K2CdZnF6 [Fm-3m], on the lattice of Rb2CdZnF6 by HSE06 -> calculated energy gap 5.43 eV
Mg₂CuAlSe₄ [#121] by r²SCAN -> hole eff. mass (directional harmonic avg.) 0.965 mₑ, arithmetic mean of the Voigt and Reuss shear moduli 22.41 GPa, Young's modulus (Voigt–Reuss–Hill average) 59.68 GPa, stiffness matrix element C11 75.89 GPa, stiffness matrix element C12 49.52 GPa
BaLa2Nb2O9 [I4/mmm] by MACE-MPA-0 (machine-learned potential) -> formation energy -3.16 eV atom⁻¹
PbIn₂Se₂Te₂ [#119] by OFR2 (remark: doubtful: it includes the strain energy of another functional's geometry) -> formation energy -0.32 eV atom⁻¹